With r2SCAN+D3(BJ), we obtain for rhombohedral NbSeSH (#160) (uniaxially strained by -3% along [11$\bar{2}$0]) (remark: doubtful) a CBM effective mass of 0.68 m_e.

With HLE17, we obtain for CsAg2CdF5 (Immm) a CBM effective mass of 0.54 m_e.